DFT results

compound; space group; theory; bulk modulus [GPa]
Sc4Ru3Ir; I4/mmm; DFT-r2SCAN; 159
NbZn₂Al; P4/mmm; DFT-r2SCAN; 137
leonardsenite (MgAlF₅·2H₂O); -; DFT-r2SCAN; 72
Ti₂ZnIn; P4/mmm; DFT-r2SCAN; 105
CrMn2Rh9; P4/mmm; DFT-r2SCAN; 225
LaZn2Al4; Cmmm; DFT-r2SCAN; 80
YAg₂GaS₄; P1; DFT-r2SCAN; 48
Sr₄GeP₄; P-43n; r2SCAN+rVV10; 53